Simulation summary

crystal  space group  system  functional  net magnetic moment [μB/atom]
MnFe₂Pd₂Ni₇ intermetallic  Pmm2  under uniaxial strain of +1.6% in the [010] direction  PBE  1.22